Computed values

| Compound | System | Method | Share of the mode's kinetic energy (on the defect's B) | Share of the mode's kinetic energy (on an N 1.65 Å from the defect's B) | Share of the mode's kinetic energy (on an N 1.68 Å from the defect's B) | Share of the mode's kinetic energy (on an N 1.66 Å from the defect's B) | Share of the mode's kinetic energy (on an N 1.67 Å from the defect's B) | Angle of the motion from the c axis (for the defect's B) [degrees] |
|---|---|---|---|---|---|---|---|---|
| gallium nitride | B–Fe complex (B_Ga–Fe_Ga), charge 0, C1 symmetry, local vibrational mode: the 7th highest of 7, in a phonon gap | r2SCAN | 0.22 | 0.21 | 0.14 | 0.12 | 0.10 | 35 |